amorphous Al2O3 with 7.2×10¹⁴ OH/cm², reaction [C6H6N]* + GaMe3 → Me* + [C6H6N]GaMe2 (GaMe3 = trimethylgallium) at a full inhibitor layer of aniline (bound by aniline + OH* → C6H6N* + H2O; 4.5 per nm²), less one molecule per cell,, 1.11 nm² cell / r2SCAN+rVV10 (remark: an unconfirmed saddle; one patch of a glass that a learned potential made; the slab has a lower form) / partial charge of the reacting Al atom at the transition state from Bader analysis 2.52 e / partial charge of the reacting N atom at the transition state from Bader analysis -1.53 e / partial charge of the reacting Ga atom at the transition state from Bader analysis 1.38 e / partial charge of the reacting C atom at the transition state from Bader analysis -0.72 e